DFT results

amorphous Ga2O3, O atom (bonded to 3 Ga; to 4 Ga without the defect; 3.62 Å from the defect) at an O vacancy (charge +2; the missing O was bonded to 2 Ga; nearest metals Ga at 2.5 Å, Ga at 2.9 Å, Ga at 3.2 Å, Ga at 3.4 Å and Ga at 3.6 Å) by r²SCAN (remark: not checked against measurements; a learned potential made the glass; includes a lasting rearrangement of the glass; without the cell's charged background, about 0.2 eV higher per unit of positive charge; with the core hole its sign may differ) => O 1s XPS binding energy shift (initial-state approximation) referenced to the mean of all O sites in the defect-free film -0.57 eV, O 1s BE shift (initial state only, same atom, defective minus pristine) -0.32 eV